Simulation summary

tantalum metal in Im-3m, No. 229, K<sub>Ta</sub> defect
functional: RPBE on r2SCAN geometries
remark: not checked against measurements; may not be converged with the cell's size
solution energy (against bulk K): 6.29 eV

gas-phase reaction Si(CH<sub>3</sub>)(OH)<sub>3</sub> + H<sub>2</sub>O → Si(OH)<sub>4</sub> + CH<sub>4</sub>
functional: ωB97X-D3(BJ)
Si-O distance (new bond in the first product): 1.64 Å
Si-O Mayer bond order (new bond in the first product): 1.25
Hirshfeld charge on the Si in the first product: 0.57 e
H-C distance (new bond in the second product): 1.10 Å
H-C Mayer bond order (new bond in the second product): 1.00

monoclinic hafnia in P2<sub>1</sub>/c, No. 14, In<sub>Hf</sub>-H<sub>i</sub> complex, total magnetic moment 1 μB for q = +1 and 0 μB for q = 0
functional: DFT-HSE06
remark: the host also self-traps holes; from an extrapolated curve; such barriers missed their lab check, and real ones can be far lower
classical capture barrier from the configuration-coordinate curves (hole capture at charge 0): 0.14 eV
Marcus capture barrier (hole capture at charge 0): 0.17 eV

the reaction HCOOH* → HCOO* + H* on Ru(10-15) precovered with 1.8 PhEt per nm², 1.69 nm² cell, PhEt: ethylbenzene
functional: optB88-vdW//rev-vdW-DF2
remark: the same calculation in rev-vdW-DF2 missed its lab check on clean surfaces' barriers; any barrier to entering the layer is left out
energy of the transition state relative to the gas-phase reactant: -0.68 eV

a-In-Zn-O (cation ratio In:Zn = 1:1), Zn atom (bonded to 4 O; 3.32 Å from the defect) at interstitial H (charge +1; as a hydroxyl; nearest metals In at 2.6 Å, In at 2.6 Å, In at 2.8 Å, Zn at 2.9 Å and Zn at 3.1 Å)
functional: DFT-r2SCAN
remark: not checked against measurements; a learned potential made the glass; without the cell's charged background, about 0.2 eV higher per unit of positive charge; with the core hole its sign may differ
initial-state Zn 1s binding-energy shift (relative to its element's mean in the defect-free film): -0.16 eV
initial-state Zn 1s binding-energy shift (relative to the same atom without the defect): -0.10 eV

a regular Si-O bond near the interface of nitrided SiO2 on Si(001), 0.9 Å into the amorphous SiO2 from interface 1, total charge 0, reaction: among the atoms of Si-O + H2O, a step that breaks O-H and forms Si-O and O-H
functional: HISS
remark: one path at one site in one model; a more direct path may be much lower; a higher saddle may be missing; the reactants have a lower arrangement; not checked against measurements
forward barrier: 2.24 eV

hydroxylated α-Al<sub>2</sub>O<sub>3</sub>(0001) surface with 15.3 bridging OH groups per nm², C atom (bonded to H and 2 C; one of 3 alike) of intact adsorbed In(acac)3, θ = 0.73 nm⁻²
functional: r2SCAN+rVV10
bond length C-H: 1.08 Å
shortest bond length C-C: 1.39 Å
longest bond length C-C: 1.41 Å
height above the adsorbate-free surface's top heavy atom: 3.4 Å

SiH3N(C(CH3)(NCH(CH3)2))(CH(CH3)2) adsorbed on Ni/Si-terminated NiSi(010) (axes b < a < c)
functional: detailed balance with unit sticking on rev-vdW-DF2
remark: this method missed its lab check on binding energies; a lower, chelated state may have been missed
log10 of the desorption rate constant in s⁻¹ (200 °C): -3.4
log10 of the desorption rate constant in s⁻¹ (300 °C): 0.9
log10 of the desorption rate constant in s⁻¹ (400 °C): 3.8